DFT results

compound	symmetry	system	functional	result
Pt₂GeSi	Pmc2₁	+1% equibiaxial strain in (001)	PBE	lattice parameter a 3.733 Å; lattice parameter b 6.151 Å; lattice constant c 5.686 Å; calculated density 12.49 g/cm3; mean nearest-neighbour distance 2.458 Å; shortest Pt nearest-neighbour distance 2.410 Å
Co₃NiSi₈	I4/mmm	+1% equibiaxial strain in (001)	GFN1-xTB (tight binding)	atomic volume 14.0 Å3/atom